Ba2PrInSe5 [Cmc21]
functional: r2SCAN+rVV10
formation energy: -1.92 eV per atom

Ca2AgAl6 [C2/m]
functional: r²SCAN
width of hyperbolic range: 0.00 eV
mean interband ε2 from 800 to 2500 nm: 43

Ga2 Mg3 [R-3c, no. 167]
functional: r²SCAN
interband ε2 (3 eV): 11
interband ε2 (5 eV): 2.2

CdP2 [P21/c]
functional: r²SCAN
elastic constant (C11): 100 GPa
elastic constant (C12): 50.1 GPa
elastic constant (C13): 45.1 GPa
elastic constant (C22): 94.0 GPa
elastic constant (C23): 25.8 GPa
elastic constant (C33): 106 GPa